Simulation summary

Crystal  Case  Theory  Remark  Gibbs energy of the reactant complex relative to the separated reactants (25 °C) [kJ/mol]  Gibbs energy of the first transition state relative to the separated reactants (Ga-F forms, 25 °C) [kJ/mol]  Gibbs energy of the intermediate relative to the separated reactants (with the bond whole and a new group other than water on the metal, 25 °C) [kJ/mol]  Gibbs energy of the second transition state relative to the separated reactants (Ga-O breaks and H transfer, 25 °C) [kJ/mol]  Gibbs energy of the product complex relative to the separated reactants (25 °C) [kJ/mol]
combined attack of HF and H₃O⁺ on a Ga(OH)₂(H₂O)-OGa(OH)₂(H₂O) cluster representing Ga₂O₃ with Ga–O bond rupture in aqueous medium  3 further explicit waters, etchant at 1 mol/L, its parts already together, a path on which the metal first binds the new group  LC-ωPBE-D3(BJ)/SMD//B3LYP-D4  this method missed its lab check; includes the metal's uptake of water; the metal may hold too few waters; forms with a further bridge, which can be much lower, were left out  -31.1  -7.7  -75.6  -26.2  -41.4